DFT results

crystal & symmetry & case & functional & electronic DOS in a window of about ±0.2 eV centered on the Fermi energy [states/eV per atom] \\
\hline
Li3Cd & Fm-3m & (110) surface, 7.0 Å film & GGA-PBE & 0.580 \\
(100)-oriented WMoSi₄ surface & Cmmm, orthorhombic & thickness t = 9.1 Å & GGA-PBE & 0.483 \\